DFT results

DFT-PBE gives LaLuO$_{3}$ (lanthanum lutetium oxide) [P3m1, trigonal] a calculated band gap E$_{g}$ of 3.57 eV. As measured, LaLuO3 (perovskite, Pnma) has an optical gap of 5.6 eV.